amorphous La2Hf2O7, reaction La-O + HCl → La-Cl + H-O of one molecule with one La-O bond, at one 2.55 Å bond picked as typical, with the attacked La bonded to 8 O, and the leaving O to 2 Hf and 2 La at angles of 95°, 99° and 129° to the bond, in the product by r²SCAN+rVV10 (remark: a learned potential made the glass; other bonds change too; the molecule falls apart with no barrier; the attacked bond doesn't fully break) → internuclear distance r between the attacked lanthanum and the leaving oxygen 2.43 angstrom, La(attacked)–Cl(molecule) distance 3.21 angstrom, separation between the incoming molecule's Cl and the transferred H 3.75 angstrom, r(leaving O···transferred H) 0.98 angstrom